First-principles data

DFT-r2SCAN gives orthorhombic Ni₂BaP₄ a solar absorptance αs (flat surface) of 55 %, a plasmonic quality factor −ε1/ε2 at 800 nm of 0.00, a reflectivity at 800 nm of 43 %, a light transmittance τv of a layer of thickness 10 nm under daylight illumination of 36 % and a polarization-dependent reflectance difference (800 nm) of 14 points.
DFT-r2SCAN predicts that InHgMgLi (F-43m) has a solar absorptance αs (flat surface) of 31 %, a plasmonic quality factor −ε1/ε2 at 250 nm of 3.48, a reflectivity at 250 nm of 82 %, a light transmittance τv of a layer of thickness 10 nm under daylight illumination of 7 %, a polarization-dependent reflectance difference (250 nm) of 0 points and an intermediate-to-maximum principal plasma frequency ratio of 1.
DFT-r2SCAN predicts that IrYP (P-6m2) has a solar absorptance αs (flat surface) of 45 %, a plasmonic quality factor −ε1/ε2 at 633 nm of 0.30, a reflectivity at 633 nm of 60 %, a light transmittance τv of a layer of thickness 10 nm under daylight illumination of 39 % and a polarization-dependent reflectance difference (633 nm) of 16 points.
DFT-r2SCAN gives MoZrP₂ (Imm2) a solar absorptance αs (flat surface) of 51 %, a plasmonic quality factor −ε1/ε2 at 633 nm of 0.00, a reflectivity at 633 nm of 51 %, a light transmittance τv of a layer of thickness 10 nm under daylight illumination of 19 %, a polarization-dependent reflectance difference (633 nm) of 4 points and an average interband ε2 from 800 to 2500 nm of 21.4.
r²SCAN+rVV10 gives NiY₂Po₆ (Amm2) a solar absorptance αs (flat surface) of 41 %, a plasmonic quality factor −ε1/ε2 at 633 nm of 0.00 and a reflectivity at 633 nm of 53 %.
DFT-r2SCAN gives AuPdCa (Pnma) a solar absorptance αs (flat surface) of 46 %, a plasmonic quality factor −ε1/ε2 at 555 nm of 0.12, a reflectivity at 555 nm of 53 %, a light transmittance τv of a layer of thickness 10 nm under daylight illumination of 35 % and a polarization-dependent reflectance difference (555 nm) of 7 points.
DFT-r2SCAN gives NiZrP (P6₃/mmc) a solar absorptance αs (flat surface) of 52 %, a plasmonic quality factor −ε1/ε2 at 633 nm of 0.00 and a reflectivity at 633 nm of 44 %.
r²SCAN+rVV10 predicts that ZnBaSi (P6₃/mmc) has a solar absorptance αs (flat surface) of 59 %, a plasmonic quality factor −ε1/ε2 at 633 nm of 0.00 and a reflectivity at 633 nm of 40 %.
DFT-r2SCAN gives AlPtZr (Pnma) a solar absorptance αs (flat surface) of 43 %, a plasmonic quality factor −ε1/ε2 at 450 nm of 0.00, a reflectivity at 450 nm of 45 % and a polarization-dependent reflectance difference (450 nm) of 14 points.
r²SCAN+rVV10 predicts that LuTe3 (P4/nmm) has a solar absorptance αs (flat surface) of 42 %, a plasmonic quality factor −ε1/ε2 at 633 nm of 1.28, a reflectivity at 633 nm of 65 %, a light transmittance τv of a layer of thickness 10 nm under daylight illumination of 74 % and a polarization-dependent reflectance difference (633 nm) of 57 points.
DFT-r2SCAN gives Nb₄NaO₆ (P4/mmm) a solar absorptance αs (flat surface) of 59 % and a light transmittance τv of a layer of thickness 200 nm under daylight illumination of 0.0 %.
DFT-PBEsol predicts that CaAs (P-62m) (wavelength: 633, thickness: 10) has a solar absorptance αs (flat surface) of 62 %, a light transmittance τv of a layer of thickness 10 nm under daylight illumination of 36 %, a width of the photon-energy interval showing hyperbolic behaviour of 0.00 eV and a polarization-dependent reflectance difference (633 nm) of 42 points.
r²SCAN+rVV10 gives PtCu3 (Pm-3m) a solar absorptance αs (flat surface) of 32 %.
r²SCAN+rVV10 gives NbBiS₂ (P-6m2) a solar absorptance αs (flat surface) of 47 %, a plasmonic quality factor −ε1/ε2 at 633 nm of 0.02 and a reflectivity at 633 nm of 46 %.
DFT-r2SCAN gives Tl₅Ca₃Sb (P6₃/mcm) a solar absorptance αs (flat surface) of 29 %, a plasmonic quality factor −ε1/ε2 at 300 nm of 0.74, a reflectivity at 300 nm of 51 %, a light transmittance τv of a layer of thickness 10 nm under daylight illumination of 21 %, a polarization-dependent reflectance difference (300 nm) of 2 points and an intermediate-to-maximum principal plasma frequency ratio of 0.51.
DFT-r2SCAN gives NiHg2In2 (Pn-3m) a solar absorptance αs (flat surface) of 28 %, a plasmonic quality factor −ε1/ε2 at 633 nm of 0.59, a reflectivity at 633 nm of 64 %, a light transmittance τv of a layer of thickness 10 nm under daylight illumination of 25 %, a polarization-dependent reflectance difference (633 nm) of 0 points and an average interband ε2 from 800 to 2500 nm of 26.8.
r²SCAN+rVV10 predicts that Hf4C3Cl2 (P-3m1) has a solar absorptance αs (flat surface) of 54 %, a plasmonic quality factor −ε1/ε2 at 633 nm of 0.19, a reflectivity at 633 nm of 35 %, a light transmittance τv of a layer of thickness 10 nm under daylight illumination of 61 % and a polarization-dependent reflectance difference (633 nm) of 28 points.
r²SCAN+rVV10 predicts that CuPtBa₂P₂ (P-6m2) has a solar absorptance αs (flat surface) of 58 %, a plasmonic quality factor −ε1/ε2 at 633 nm of 0.00 and a reflectivity at 633 nm of 36 %.
DFT-r2SCAN gives Nb₄SiTe₄ (Pbam) (wavelength: 633, thickness: 10) a solar absorptance αs (flat surface) of 59 %, a light transmittance τv of a layer of thickness 10 nm under daylight illumination of 40 %, a width of the photon-energy interval showing hyperbolic behaviour of 0.19 eV, a polarization-dependent reflectance difference (633 nm) of 12 points, an average C_abs/V of a small sphere in water (λ = 400–700 nm) of 11.9 μm² per μm³ and an average C_abs/V of a small sphere in water (λ = 700–1350 nm) of 3.5 μm² per μm³.
DFT-r2SCAN predicts that ScIr3B2 (P6/mmm) has a solar absorptance αs (flat surface) of 51 %, a plasmonic quality factor −ε1/ε2 at 633 nm of 0.00, a reflectivity at 633 nm of 46 %, a light transmittance τv of a layer of thickness 10 nm under daylight illumination of 28 %, a polarization-dependent reflectance difference (633 nm) of 6 points and an intermediate-to-maximum principal plasma frequency ratio of 0.99.
DFT-r2SCAN predicts that C14 Al₂Ca (P6₃/mmc) has a solar absorptance αs (flat surface) of 32 %, a plasmonic quality factor −ε1/ε2 at 250 nm of 0.95, a reflectivity at 250 nm of 59 % and a polarization-dependent reflectance difference (250 nm) of 6 points.
DFT-r2SCAN predicts that InZnAu (F-43m) has a solar absorptance αs (flat surface) of 20 %, a plasmonic quality factor −ε1/ε2 at 633 nm of 1.90, a reflectivity at 633 nm of 81 %, a light transmittance τv of a layer of thickness 10 nm under daylight illumination of 35 % and a polarization-dependent reflectance difference (633 nm) of 0 points.
r²SCAN+rVV10 predicts that ThPSe (P4/nmm) has a solar absorptance αs (flat surface) of 54 %, a plasmonic quality factor −ε1/ε2 at 1064 nm of 2.51, a reflectivity at 1064 nm of 71 %, a light transmittance τv of a layer of thickness 10 nm under daylight illumination of 63 %, a polarization-dependent reflectance difference (1064 nm) of 60 points and an intermediate-to-maximum principal plasma frequency ratio of 1.
r²SCAN+rVV10 predicts that niobium triselenide (P2₁/m) has a solar absorptance αs (flat surface) of 56 %, a plasmonic quality factor −ε1/ε2 at 633 nm of 0.00 and a reflectivity at 633 nm of 41 %.
r²SCAN+rVV10 gives Bi₅Hg₂Li₃Na₂ (I4mm) a solar absorptance αs (flat surface) of 23 %, a plasmonic quality factor −ε1/ε2 at 633 nm of 2.07, a reflectivity at 633 nm of 72 %, a light transmittance τv of a layer of thickness 10 nm under daylight illumination of 47 % and a polarization-dependent reflectance difference (633 nm) of 58 points.
DFT-r2SCAN predicts that Pd₂SbTe (P-6m2) has a solar absorptance αs (flat surface) of 29 %, a plasmonic quality factor −ε1/ε2 at 800 nm of 0.86, a reflectivity at 800 nm of 74 %, a light transmittance τv of a layer of thickness 10 nm under daylight illumination of 31 %, a polarization-dependent reflectance difference (800 nm) of 4 points and an intermediate-to-maximum principal plasma frequency ratio of 1.
DFT-r2SCAN predicts that PtBiS (P2₁3) has a solar absorptance αs (flat surface) of 51 % and a light transmittance τv of a layer of thickness 200 nm under daylight illumination of 0.0 %.
DFT-r2SCAN gives HgCa₂ (Pnma) a solar absorptance αs (flat surface) of 34 %, a plasmonic quality factor −ε1/ε2 at 555 nm of 0.87, a reflectivity at 555 nm of 67 %, a light transmittance τv of a layer of thickness 10 nm under daylight illumination of 41 % and a polarization-dependent reflectance difference (555 nm) of 2 points.
DFT-r2SCAN gives BaCu2Ge2 (I4/mmm) a solar absorptance αs (flat surface) of 46 %, a plasmonic quality factor −ε1/ε2 at 555 nm of 0.00, a reflectivity at 555 nm of 49 %, a light transmittance τv of a layer of thickness 10 nm under daylight illumination of 29 %, a polarization-dependent reflectance difference (555 nm) of 8 points and an intermediate-to-maximum principal plasma frequency ratio of 0.89.
r²SCAN+rVV10 predicts that Ta2Si3Te (Cmcm) has a solar absorptance αs (flat surface) of 52 %, a plasmonic quality factor −ε1/ε2 at 633 nm of 0.00, a reflectivity at 633 nm of 46 %, a light transmittance τv of a layer of thickness 10 nm under daylight illumination of 33 %, a polarization-dependent reflectance difference (633 nm) of 6 points and an intermediate-to-maximum principal plasma frequency ratio of 1.
DFT-r2SCAN gives Th₃Rh₂B₂N₃ (I4/mmm) a solar absorptance αs (flat surface) of 50 %, a plasmonic quality factor −ε1/ε2 at 532 nm of 0.00, a reflectivity at 532 nm of 36 %, a light transmittance τv of a layer of thickness 10 nm under daylight illumination of 42 %, a polarization-dependent reflectance difference (532 nm) of 6 points and an intermediate-to-maximum principal plasma frequency ratio of 1.
DFT-r2SCAN predicts that Y2MgRu2 (I4/mmm) has a solar absorptance αs (flat surface) of 45 %, a plasmonic quality factor −ε1/ε2 at 633 nm of 0.00, a reflectivity at 633 nm of 51 %, a light transmittance τv of a layer of thickness 10 nm under daylight illumination of 26 %, a polarization-dependent reflectance difference (633 nm) of 10 points and an intermediate-to-maximum principal plasma frequency ratio of 0.99.